Computed values

gaseous FeCl2(CO)3, name: tricarbonyldichloroiron by B2GP-PLYP-D3(BJ)//ωB97X-D3(BJ) (remark: a ground state's spin is unsure) => quintet-to-triplet electronic energy change 0.27 eV, singlet–quintet electronic energy gap, E(singlet) − E(quintet) 0.31 eV
gaseous Nb(NEt2), name: (diethylamido)niobium by PBE0-D3(BJ)//ωB97X-D3(BJ) (remark: the triplet is spin-contaminated, so the true gap may differ much) => quintet-to-triplet electronic energy change 0.59 eV
gaseous Re(OH)2⁻, quintet, anion of: dihydroxorhenium by PBE0-D3(BJ)//ωB97X-D3(BJ) => quintet-to-triplet electronic energy change 0.37 eV
gaseous MoHF2⁻, quintet, anion of: difluorohydridomolybdenum by r2SCAN-D4//ωB97X-D3(BJ) => quintet-to-triplet electronic energy change 0.48 eV
gaseous FeCl2(CO)2, name: dicarbonyldichloroiron by r2SCAN-D4//ωB97X-D3(BJ) => quintet-to-triplet electronic energy change 0.22 eV
gaseous IrCl2⁺, quintet, cation of: iridium dichloride by PBE0-D3(BJ)//ωB97X-D3(BJ) => quintet-to-triplet electronic energy change 0.33 eV
gaseous Mo(acac)⁻, quintet, anion of: (acetylacetonato)molybdenum by ωB97M-V//ωB97X-D3(BJ) (remark: the triplet is spin-contaminated, so the true gap may differ much; a ground state's spin is unsure; spin-contaminated) => quintet-to-triplet electronic energy change 0.00 eV
gaseous CoO⁻, quintet, anion of: cobalt monoxide by B2GP-PLYP-D3(BJ)//ωB97X-D3(BJ) (remark: the triplet is spin-contaminated, so the true gap may differ much; a ground state's spin is unsure) => quintet-to-triplet electronic energy change 0.33 eV
gaseous VCl2⁻, quintet, anion of: vanadium dichloride by B2GP-PLYP-D3(BJ)//ωB97X-D3(BJ) => quintet-to-triplet electronic energy change 0.51 eV
gaseous Fe(acac)⁻, quintet, anion of: (acetylacetonato)iron by ωB97M-V//ωB97X-D3(BJ) (remark: the triplet is spin-contaminated, so the true gap may differ much) => quintet-to-triplet electronic energy change 0.18 eV
gaseous FeOBr⁺, quintet, cation of: bromooxoiron by PBE0-D3(BJ)//ωB97X-D3(BJ) (remark: the triplet is spin-contaminated, so the true gap may differ much) => quintet-to-triplet electronic energy change 0.55 eV
gaseous Mo(CO)(N2), name: carbonyl(dinitrogen)molybdenum by B2GP-PLYP-D3(BJ)//ωB97X-D3(BJ) (remark: a ground state's spin is unsure) => quintet-to-triplet electronic energy change -0.09 eV
gaseous Cr(acac)3⁻, quintet, anion of: tris(acetylacetonato)chromium by PBE0-D3(BJ)//ωB97X-D3(BJ) (remark: the triplet is spin-contaminated, so the true gap may differ much; a ground state's spin is unsure) => quintet-to-triplet electronic energy change -0.14 eV
gaseous CoBr2⁺, quintet, cation of: cobalt dibromide by ωB97M-V//ωB97X-D3(BJ) (remark: the triplet is spin-contaminated, so the true gap may differ much; a ground state's spin is unsure) => quintet-to-triplet electronic energy change 0.09 eV
gaseous WH3⁺, quintet, rearranged, cation of: tungsten trihydride by ωB97M-V//ωB97X-D3(BJ) (remark: a ground state's spin is unsure) => quintet-to-triplet electronic energy change 0.10 eV
gaseous CoS⁻, quintet, anion of: cobalt monosulfide by ωB97M-V//ωB97X-D3(BJ) (remark: the triplet is spin-contaminated, so the true gap may differ much; a ground state's spin is unsure) => quintet-to-triplet electronic energy change -0.01 eV
gaseous Ru(NH3), name: ammineruthenium by ωB97M-V//ωB97X-D3(BJ) (remark: the triplet is spin-contaminated, so the true gap may differ much; a ground state's spin is unsure) => quintet-to-triplet electronic energy change -0.22 eV
gaseous MoBr2(CO), name: dibromo(carbonyl)molybdenum by ωB97M-V//ωB97X-D3(BJ) => quintet-to-triplet electronic energy change 0.18 eV
gaseous MoCl(CO)⁻, quintet, anion of: carbonylchloromolybdenum by ωB97M-V//ωB97X-D3(BJ) (remark: the triplet is spin-contaminated, so the true gap may differ much) => quintet-to-triplet electronic energy change 0.55 eV
gaseous CoOF, name: fluorooxocobalt by ωB97M-V//ωB97X-D3(BJ) (remark: the triplet is spin-contaminated, so the true gap may differ much) => quintet-to-triplet electronic energy change 0.47 eV
gaseous Fe(CO), name: carbonyliron by PBE0-D3(BJ)//ωB97X-D3(BJ) (remark: the triplet is spin-contaminated, so the true gap may differ much; a ground state's spin is unsure; the neutral has a lower form) => quintet-to-triplet electronic energy change 0.11 eV
gaseous Mo(iPrCp)H2⁻, quintet, anion of: dihydrido(isopropylcyclopentadienyl)molybdenum by ωB97M-V//ωB97X-D3(BJ) (remark: a ground state's spin is unsure) => quintet-to-triplet electronic energy change 0.10 eV
gaseous FeI(CO)3⁺, quintet, cation of: tricarbonyliodoiron by B2GP-PLYP-D3(BJ)//ωB97X-D3(BJ) (remark: a ground state's spin is unsure) => quintet-to-triplet electronic energy change 0.21 eV
gaseous FeBr(CO)3⁺, quintet, cation of: bromotricarbonyliron by B2GP-PLYP-D3(BJ)//ωB97X-D3(BJ) => quintet-to-triplet electronic energy change 0.42 eV